compound & space group & case & theory & remark & result \\
\hline
cubic BAs & F-43m, cubic & substitutional P impurity at the B site, q = +2, no scattering by free electrons or holes & r²SCAN + T-matrix and Boltzmann transport & this method missed its lab check on dopants that give free carriers & lattice thermal conductivity at room temperature for a defect concentration of 1 × 10¹⁷ cm⁻³ 1440 W/(m·K); lattice component of the thermal conductivity at room temperature with 1 × 10¹⁸ defects per cm³ 1320 W/(m·K); κ$_{lat}$(300 K) at a defect concentration of 1×10¹⁹ cm⁻³ 824 W/(m·K); κ$_{latt}$(300 K) at a defect concentration of 1×10²⁰ cm⁻³ 290 W/(m·K); k$_L$ (300 K, defect conc. 1e21 cm⁻³) 103 W/(m·K) \\
otherwise H-covered Si(001)-2×1 & - & band of the C-C stretch of CH bonded to C and Si (one mode per cell) at the reacting site after the step C2H2(g) → C2H2* (at the two atoms of one dimer (bare Si and bare Si)), 2.4 nm² cell & DFT (PBEsol) & not checked against measurements; the product may have lower forms; rough, from few k-points & infrared intensity per cell, sum of the two in-plane polarizations 0.0 km/mol \\
amorphous InGaZnO$_4$ with a low mass density of 4.75 g cm⁻³ & - & O atom (bonded to 1 In, 1 Ga and 1 Zn; 3.19 Å from the defect) at interstitial H (charge -1; as a hydroxyl; nearest metals Ga at 2.4 Å, In at 2.5 Å, Zn at 2.7 Å, In at 2.9 Å and In at 3.0 Å) & DFT (r2SCAN) & not checked against measurements; a learned potential made the glass; metals trap two of the electrons, and in HSE06 such forms are almost never as stable as charge +1; without the cell's charged background, about 0.2 eV higher per unit of positive charge; with the core hole its sign may differ & initial-state O 1s core-level binding energy shift relative to the O average in the defect-free film -0.39 eV; defect-induced initial-state shift in the O 1s binding energy of the same atom -0.28 eV \\
O vacancy with added N near the amorphous Al$_2$O$_3$/amorphous SiO$_2$ interface & - & distance from interface 1 into the amorphous Al$_2$O$_3$: 0.6 Å & DFT (r2SCAN) & one site in one model; the glass itself may hold the carrier; an unsure charge correction; the same calculation in HSE06 missed its lab check & +2/+1 trap level above the valence band edge of amorphous Al$_2$O$_3$ 0.46 eV; +1/0 trap level above the valence band edge of amorphous Al$_2$O$_3$ 0.67 eV \\